Q: What does r2SCAN+rVV10 give for the InSiS3(10-13) surface (P-31m) (S termination above S, a half-occupied layer of Si, S, In, S and S, from the bulk band edges)?
A: The electron affinity is 4.7 eV.

Task: estimate the DFT-HSE06 result for the Cu2ZnSnSe3S(1-10) surface (P1) (CuSnSeS termination above CuSe, from the bulk band edges).
Answer: electron affinity 4.5 eV

Task: estimate the r2SCAN+rVV10 result for the (001) surface of AgMg2GaSe4 (I-42m) (ending in half a plane of Mg over 2 Se, from the bulk band edges).
Answer: electron affinity 5.0 eV

Task: estimate the DFT-HSE06 result for the Ba2Bi2O2Se3(010) surface (C2/m) (Se (out of Ba2Bi2O2Se3) termination above Ba2Bi2O2Se2 (out of Ba2Bi2O2Se3) and Ba2Bi2O2Se3, from the bulk band edges).
Answer: electron affinity 3.4 eV

Q: What does DFT-HSE06 give for the (100) surface of SrV3O7 (Pnma) (ending in 2 O over O, from the bulk band edges)?
A: The electron affinity is 2.5 eV.

Task: estimate the DFT-HSE06 result for the carbon dioxide(001) surface (P42/mnm) (CO2 termination above CO2, from the bulk band edges).
Answer: electron affinity 1.0 eV

Task: estimate the DFT-HSE06 result for the AgCoF5(110) surface (C2/c) (a half-occupied layer of F termination above F and 2 Ag, from the bulk band edges).
Answer: electron affinity 6.9 eV

Task: estimate the DFT-HSE06 result for the (10-11) surface of CdCl2-type NiI2 (R-3m) (ending in I over Ni, from the bulk band edges).
Answer: electron affinity 4.4 eV